With transition-state theory on rev-vdW-DF2//r²SCAN+rVV10 (no better than guessing on published processes), we obtain for the initial uptake of Mo(C6H6)2 after the inhibitor acetic acid (100 Pa; a full layer wherever it stays) on TiN(100) (bare) versus OH-terminated a-SiO₂ at 4.1 per nm² (precursor supplied at 10 Pa) (remark: this method missed its lab check on sticking probabilities; first steps on ideal surfaces, not a film's selectivity; one patch of a glass that a learned potential made; the slab has a lower form; this approach missed its lab check on selectivity; uptake on SiO2 is rough; uptake on TiN(100) is rough) a log10 of the uptake rate on TiN(100) over that on SiO2 (150 °C) of -23.8.